Within ωB97X-D3(BJ), the bimolecular gas-phase exchange SiHCl3 + BBr3 → SiHBrCl2 + BBr2Cl is found to have a d(Si–Br) of the new bond in the first product of 2.19 Å, a Mayer bond order of the first product's new silicon–bromine bond of 1.21, a q_Hirshfeld(Si) in product 1 of 0.33 e, a r(B–Cl) for the bond formed in the second product of 1.73 Å, a Mayer's bond order for the new boron-chlorine bond in the second-listed product of 1.36 and a Hirshfeld atomic charge of B in the second reaction product of 0.11 e.
Within ωB97X-D3(BJ), the transition state for conversion of SiBr(NH2)3 and NH3 into Si(NH2)4 and HBr by homogeneous vapor-phase protonolysis (elementary reaction 1 of 2 in the spin-singlet route) is found to have a length of the Si–Br bond that is cleaved in the reaction of 2.46 Å, a Mayer bond order for the silicon–bromine bond that undergoes cleavage in the reaction of 0.81, a length of the H–N bond that is cleaved in the reaction of 1.02 Å, a Mayer bond order for the hydrogen–nitrogen bond that undergoes cleavage in the reaction of 0.96, a silicon–nitrogen distance for the bond that the reaction forms of 2.06 Å and a Si-N Mayer bond order (bond formed by the reaction) of 0.57.
Within ωB97X-D3(BJ), the TS of the ligand exchange SiBr4(g) + SiCl4(g) → SiBr3Cl(g) + SiBrCl3(g) (singlet pathway) is found to have a Si-Br distance (breaking bond) of 2.37 Å, a MBO of the breaking Si–Br bond of 0.79, a Si-Cl distance (breaking bond) of 2.38 Å, a MBO of the breaking Si–Cl bond of 0.64, a Si···Cl separation in the nascent bond of 2.39 Å and a Mayer bond order of the incipient Si···Cl bond of 0.63.